Task: estimate the B3LYP-D4/C-PCM with no outer waters result for [Ir(NH3)5(H2O)]⁴⁺ in aqueous solution (S = 1/2 state in an octahedral environment).
Answer: shortest bond length from Ir to ammonia 2.051 Å, longest bond length from Ir to ammonia 2.099 Å and distance between iridium and the coordinated water oxygen 1.994 Å